Calculated properties

compound	symmetry	system	theory	result
hexagonal Co	P63/mmc	brittle cleavage along a (0001) sheet of Cr solutes occupying Co lattice sites, chromium sheet concentration 4.78/nm², equivalent to 1 in every 4 primitive planar cells, neutral supercell, split at an interlayer distance of 1.98 Å	DFT (PBEsol)	unrelaxed separation energy at an opening displacement of 2.2 Å 4.923 J m-2; energy per unit area to pull the two halves far apart without relaxation 5.318 J m-2
tetragonal MoSi2	I4/mmm	brittle cleavage along a (001) sheet of Pd solutes occupying Mo lattice sites, C11b structure, 2.44 Pd per nm² or 1 per 4 primitive cells of the plane, charge-neutral cell, cleaved between atomic planes 1.33 Å apart, Si-terminated on both sides	DFT (r2SCAN)	unrelaxed separation energy at an opening displacement of 0.25 Å 0.371 J m-2; unrelaxed separation energy at an opening displacement of 0.45 Å 0.950 J m-2; unrelaxed separation energy at an opening displacement of 0.53 Å 1.202 J m-2; unrelaxed separation energy at an opening displacement of 0.65 Å 1.579 J m-2; unrelaxed separation energy at an opening displacement of 0.9 Å 2.301 J m-2; unrelaxed separation energy at an opening displacement of 1.4 Å 3.307 J m-2
CoSi2	Fm-3m	cleavage through a sheet of Se on Si sites in the (111) plane, fluorite-type structure, 2.05 Se per nm² or 1 per 4 primitive cells of the plane, neutral cell, cut between atomic planes 1.53 Å apart, with Si outermost on both sides	DFT (r2SCAN)	energy per unit area to pull the two halves far apart without relaxation 2.771 J m-2